DFT results

Cr2OTeBr2 (Pmmn), at 1 GPa by rVV10 -> net moment 1.03 μB per atom
Ge4 Si3 Sn3 (Imm2), +1.5% (001) biaxial strain by DFT-r2SCAN -> volume 25.8 Å³ per atom
Al2 In4 N1 Sb5 (Pm) by BEEF-vdW -> density of states within about 0.4 eV of the Fermi level 0.170 states/eV per atom
Ge1 Mn2 W1 (P4/mmm), +2.25% equibiaxial strain in (001), other strain components zero by r2SCAN-L -> density of states within about 0.2 eV of the Fermi level 0.407 states/eV per atom, mean Fermi velocity 3.453 10⁵ m/s, energy relative to the unstrained cell 21.96 meV/atom, mean in-plane stress, positive in tension 11.64 GPa
germanium carbide (GeC) (P3m1), P = 20 GPa by DFT (LDA) -> computed smallest direct gap 3.568 eV
PbFI, sheet, +2% uniaxial strain in its plane, at right angles to a shortest lattice vector by DFT-HSE06 -> lowest optical phonon at the zone centre (negative if imaginary) 21.29 cm⁻¹
Al3 Mo2 (I4/mmm) by PET-MAD-S 1.6 (machine-learned potential) -> volume 15.4 Å³ per atom
Ca1 Pb2 (R-3m) by DFT-r2SCAN -> bulk modulus 33 GPa
Ni3Pd2CuSn2 (Pm), on the lattice of Ni3Au2CuSn2 by DFT-PBEsol -> density of states within about 0.2 eV of the Fermi level 0.600 states/eV per atom
Fe3 Ti1 (Pm-3m) by MS-B86bl (remark: doubtful) -> energy of formation -0.08 eV per atom
I2 Sr2 Te1 (R-3m) by BEEF-vdW -> lowest optical phonon at the zone centre (negative if imaginary) 40.43 cm⁻¹
Ga2S3 (I41md), +1% uniaxial strain along [001] by PBEsol+D3 -> hole mass (harmonic mean over directions) 0.691 m_e
Cd3 Mg2 S3 Se2 (Imm2), under uniaxial strain of +1% in the [001] direction, other dimensions fixed by PBEsol0 -> computed band gap 2.86 eV
TaPd5Si (P4/mmm) by DFT-PBEsol -> energy of formation -0.56 eV per atom
Ag1 Au1 B2 S4 (I-4) by DFT-HSE06 -> energy of formation -0.22 eV per atom
Ba1 Mn1 O4 Pb1 (I4mm) by vdW-DF (remark: doubtful: it includes the strain energy of another functional's geometry) -> energy of formation -2.16 eV per atom
MgNi2Al (P63/mmc) by mBEEF -> volume 13.7 Å³ per atom
AgCu2TiSe4 (I-42m) by SevenNet-l3i5 (machine-learned potential) (remark: without LO-TO splitting) -> top optical phonon 298 cm⁻¹
Al2 C3 Ti2 (C2/m), [001]–[010] shear strain: +6.75% by optB88-vdW -> density of states within about 0.2 eV of the Fermi level 0.371 states/eV per atom
Cs2 F6 Pd1 (Fm-3m) by DFT-r2SCAN -> Poisson's ratio (Hill average) 0.319, longitudinal speed of sound in a polycrystal 2.549 km/s, transverse speed of sound in a polycrystal 1.314 km/s, elastic Debye temperature 161.0 K
Hf1 Mg1 Te4 Tl2 (P4/nbm) by vdW-DF2 -> energy relative to the I-42m order 5.205 meV/atom
Au1 Cu2 Fe1 (R-3m) by optPBE-vdW -> computed band gap 0.00 eV
NbMo2SiC4 (P3m1), P3m1 order with 30% unlike pairs by DFT-r2SCAN -> volume 12.6 Å³ per atom
SnPb2O4 (Pmc21) by HSEsol -> computed band gap 1.22 eV
zinc gallium selenide (ZnGa2Se4) (R3m) by optB88-vdW -> density of states within about 0.2 eV of the Fermi level 0.103 states/eV per atom
C2 I4 O2 Pt2 (C2/c) by r2SCAN+D3(BJ) -> shortest distance from I to its first shell of neighbours 2.625 Å, longest distance from I to its first shell of neighbours 2.654 Å
F5 Ga1 Sn1 (C2/c) by DFT-PBEsol -> mean electron mass 0.60 electron masses
Co4 Ga1 Pt4 (I4/mmm) by DFT-PBEsol -> energy of formation -0.17 eV per atom
CuAlS2 (P1) by DFT-HSE06 -> onset of strong absorption (10 per μm) 3.617 eV, reflectance at 589 nm 19.49 %, refractive index at 589 nm 2.581, extinction coefficient at 589 nm 0.009, refractive index at 193 nm 2.630, extinction coefficient at 193 nm 1.012 [experiment: CuAlS2 (chalcopyrite, I-42d): refractive index = 2.4]
Mn3 Nb1 Zn8 (P3m1), P = 10 GPa by DFT-r2SCAN -> density of states within about 0.4 eV of the Fermi level 0.439 states/eV per atom, spin polarisation near the Fermi level -26.32 %, largest spin moment on one atom 3.873 μB
URh2Ge2 (I4/mmm), +1.6% uniaxial strain along [100] by DFT-r2SCAN -> volume 17.9 Å³ per atom
Lu2AlNbO7 (Cm), +1.6% biaxial strain in the (001) plane by HSE06@PBE -> computed smallest direct gap 6.205 eV